a (0001)-oriented 4H-Ag surface (4.8 Å thick layer) was studied in RPBE, where its electron work function equals 4.37 eV. Measurements on Ag (Fm-3m) find a work function of 4.3 eV (bulk).

Neutral Pb_Ca in CaPbB₄C₄ (I422) (supercell of 40 atoms) was studied in DFT (PBE), where its average outward relaxation of the first-neighbor shell around the defect equals 0.053 Å and its largest host-atom relaxation distance equals 0.079 Å.